GaO6TbTe (P312) | r2SCAN | me* 0.48 m_0
F6GaNaNi (P42nm) | r2SCAN+U | me* 45.00 m_0
O2SnSr (Pmmn) | r2SCAN+rVV10 | me* 0.72 m_0
Ba2O5OsRb (Immm) | r2SCAN | me* 2.50 m_0
HfIn3Se8Y3 (R-3m) | r2SCAN+rVV10 | me* 0.59 m_0
monoclinic NbO4Sm | r2SCAN | me* 1.60 m_0
Cu2Rb2S4U (C2/m) | r2SCAN | me* 14.00 m_0
C7H5FO2 (P21/c) | r2SCAN+rVV10 | me* 3.80 m_0